Computed values

Calculations on tetragonal LaMnNiC₂ (I4̄m2, tetragonal) with r²SCAN yield an average QTAIM charge of La of 1.53 e, an average QTAIM charge of Mn of 0.82 e, an average QTAIM charge of Ni of 0.29 e and an average QTAIM charge of C of -1.32 e.

With r²SCAN, we obtain for monoclinic YWO₄Br (C2/m, monoclinic) an E(VB) − E(VB−1) of 0.54 eV.

Calculations on CsCrUO6(OH)·H2O (P21/c) with r²SCAN yield a first-neighbor distance r(O–H) of 0.97 angstrom, a first-neighbor distance r(Cr–O) of 1.60 angstrom, a first-neighbor distance r(U–O) of 1.79 angstrom and a first-neighbor distance r(Cs–O) of 3.07 angstrom.

With r²SCAN, we obtain for rhombohedral NaNbF₆ (sodium hexafluoroniobate) (R3̄, rhombohedral) an electron DOS mass mde of 42 m₀, an effective density of states for electrons at room temperature of 6.7e+21 cm⁻³, an energy separation between the two lowest conduction bands of 0.00 eV, an effective hole mass of 14 m₀, a valence-band density-of-states effective mass of 27 m₀ and a valence band effective density of states Nv at room temperature of 3.4e+21 cm⁻³.

With r²SCAN, we obtain for tetragonal Sc₄Ni₃Al₁₆ (P4/mmm, tetragonal) an absorption cross section per particle volume (C_abs/V) for a small sphere immersed in water, 400 to 700 nm of 12 μm²/μm³ and an absorption cross section per particle volume (C_abs/V) for a small sphere immersed in water, 700 to 1350 nm of 4.4 μm²/μm³.

With r²SCAN, we obtain for ScHf2Ni3 (P4/mmm) a reflectance (λ = 450 nm) of 41 %, a reflectance (λ = 550 nm) of 41 %, a reflectance (λ = 633 nm) of 37 % and a reflectance (λ = 650 nm) of 38 %.

Calculations on Sr2Cu3InGe4 (P-4m2) with r²SCAN yield an absorption cross section per particle volume (C_abs/V) for a small sphere immersed in water, 400 to 700 nm of 16 μm²/μm³ and an absorption cross section per particle volume (C_abs/V) for a small sphere immersed in water, 700 to 1350 nm of 7.8 μm²/μm³.

With r²SCAN, we obtain for LiPt2CdGa2 (P-3m1) a L* of 90, a CIELAB a* (+ red, − green) of -4, a b* (CIELAB color) of 12 and a metric chroma C*ab of 13.

Calculations on cubic K₂PaWO₆ (Fm3̄m, cubic) with r²SCAN yield an enthalpy of formation of -2.79 eV/atom.

With r²SCAN, we obtain for Ba2Au6ZnSi (Fm-3m) a λ at the reflectance dip of 550 nm and a R at the reflectance dip of 27 %.

Calculations on triclinic In₂CrCl₂F₂ (P1̄, triclinic) with r2SCAN+U+rVV10 shifted to the HSE06 gap yield a refractive index in the long-wavelength limit of 2.10, a high-frequency relative permittivity of 4.41, a real part of the complex refractive index at 589 nm of 2.22, a zero-frequency electronic birefringence Δn(0) of 0.104, an optical anisotropy Δn (589 nm) of 0.138 and a direct absorption edge (α = 1 μm⁻¹) of 2.67 eV.

Calculations on triclinic TlCu₂SnBr₈ (P1̄, triclinic) with r2SCAN+rVV10 yield an average electron effective mass of 4.30 m₀.